First-principles data

## In2Te (C2/m), (110) surface, 8.2 Å film
r²SCAN results
remark: doubtful: it includes the strain energy of another functional's geometry
E_surf: 0.1 J m-2

## (11-20)-oriented Be2CaP2 surface (P-3m1, trigonal), 9.3 Å film
MACE-MPA-0 (machine-learned potential) results
E_surf: 0.8 J m-2

## (100)-oriented Cu2AgNi surface (I4/mmm, tetragonal), 7.5 Å film
r²SCAN results
E_surf: 1.6 J m-2

## (100)-oriented VNbO5 surface (P4/nmm, tetragonal), 13.5 Å film
HSE06 results
E_surf: 0.6 J m-2

## (11-20)-oriented AlMoN2 surface (P3m1, trigonal), 9.0 Å film
HSE06 results
remark: doubtful: it includes the strain energy of another functional's geometry
E_surf: 0.8 J m-2

## (010)-oriented VAgSrTe3 surface (P21/m, monoclinic), 8.4 Å film
HSE06 results
remark: doubtful: it includes the strain energy of another functional's geometry
E_surf: 0.5 J m-2

## YbNi4As2 (P42/mnm), (001) surface, 9.2 Å film
PET-OMat-S (machine-learned potential) results
E_surf: 1.5 J m-2

## (11-20)-oriented AlGaIrCa surface (R3m, rhombohedral), 8.5 Å film
BEEF-vdW results
remark: doubtful: it includes the strain energy of another functional's geometry
E_surf: 1.2 J m-2

## (100)-oriented Ga2AuIrLa surface (P4/nmm, tetragonal), 8.6 Å film
PBEsol results
E_surf: 1.2 J m-2

## (110)-oriented ZnCuAuRh surface (F-43m, cubic), 10.6 Å film
HSE12s results
remark: doubtful: it includes the strain energy of another functional's geometry
E_surf: 1.4 J m-2

## (11-20)-oriented Au4SrBa surface (P6/mmm, hexagonal), 9.5 Å film
HSE06 results
remark: doubtful: it includes the strain energy of another functional's geometry
E_surf: 0.7 J m-2

## Zr4CuGa (P4/mcc), (101) surface, 6.1 Å film
MACE-MPA-0 (machine-learned potential) results
E_surf: 1.5 J m-2

## (001)-oriented IrScY surface (Pnma, orthorhombic), 12.8 Å film
MS-B86bl results
remark: doubtful: it includes the strain energy of another functional's geometry
E_surf: 1.2 J m-2

## (10-10)-oriented Ga6Ni2Co surface (P-3m1, trigonal), 13.8 Å film
GAM results
remark: doubtful: it includes the strain energy of another functional's geometry
E_surf: 1.2 J m-2

## (010)-oriented Y2Ba2O5 surface (C2/m, monoclinic), 6.4 Å film
HSE06 results
E_surf: 0.8 J m-2

## (010)-oriented alpha-PbO2-type magnesium difluoride surface, 11.1 Å film
WC results
remark: doubtful: it includes the strain energy of another functional's geometry
E_surf: 0.9 J m-2